Compound  Space group  System  Method  Result  measured
SnHgLi2Se4  I-42m  -  r2SCAN+rVV10  mass per unit volume 5.23 g/cc; energy relative to competing phases -12 meV atom⁻¹; cohesive energy per atom 3.07 eV atom⁻¹  SnHgLi2Se4 (Pmn21): density 5.219 g/cm³ (single crystal, calculated from X-ray cell)
CaGe2  P-3m1  -  DFT (r2SCAN)  mass per unit volume 4.34 g/cc; energy relative to competing phases -54 meV atom⁻¹; cohesive energy per atom 3.84 eV atom⁻¹; total density of states (TDOS) at EF 0.13 per eV per atom  -
OsLuNaH6  F-43m  -  hybrid DFT (HSE06)  theoretical energy gap 4.18 eV  -
V2FeS6  P-31m  treated as non-magnetic  DFT (r2SCAN)  V/N 17.6 Å3/atom  -
ThOF2  P2_1/m  -  DFT (r2SCAN)  V/N 15.8 Å3/atom  -
Pb3CdCa5  P6_3/mcm  -  DFT (r2SCAN)  V/N 30.2 Å3/atom  -
PaXeF9  P1  -  r2SCAN+D4  net spin moment 0.00 μB/atom  -
SnAu2F8  P-1  -  hybrid DFT (HSE06)  theoretical minimum direct band gap 3.14 eV; theoretical band gap including spin-orbit coupling 3.03 eV  -
Mn3AgO6  P2/m  -  r2SCAN+U  enthalpy of formation -1.60 eV atom⁻¹  -
AlRbTeS  Cc  -  HSEsol  theoretical energy gap 3.67 eV  -
YCo4B4  P42/n  -  DFT (r2SCAN)  mass per unit volume 6.79 g/cc; energy relative to competing phases -21 meV atom⁻¹; cohesive energy per atom 5.75 eV atom⁻¹; total density of states (TDOS) at EF 0.32 per eV per atom  -
Li2Si2O5  C2/c  -  DFT (r2SCAN)  bulk modulus B0 82 GPa  -